Computed values

According to PBEsol, the FeMnAs(110) surface in F4̄3m (3.8 Å thick film) (remark: doubtful) has a net magnetization of 0.66 Bohr magnetons per atom.
At the r2SCAN level, the Ti₂TaO₆(001) surface in P4₂/mnm (17.9 Å thick film) shows a net magnetization of 0.00 Bohr magnetons per atom.
According to LDA, a (100) film of CrRh3 (about 8 Å thick) has a net magnetization of 0.36 Bohr magnetons per atom.
At the mBEEF level, InCrO3 in R-3 shows a net magnetization of 0.60 Bohr magnetons per atom.
At the MS-B86bl level, the Cd₂EuSb₂(0001) surface in P3̄m1 (14.9 Å thick film) shows a net magnetization of 1.40 Bohr magnetons per atom.
According to PBEsol, Pt₄Co₂Fe₃ in C2/m has a net magnetization of 1.49 Bohr magnetons per atom.
According to PBEsol, a (101)-oriented slab of Zn₂RuTi₃ (around 9 Å thick, {310} surface in the parent cubic setting, substitutional Zr on the outermost Ti sites) has a net magnetization of 0.04 Bohr magnetons per atom.
According to LDA, the VBa₂O₄(001) surface in I4/mmm (6.6 Å thick film) has a net magnetization of 0.10 Bohr magnetons per atom.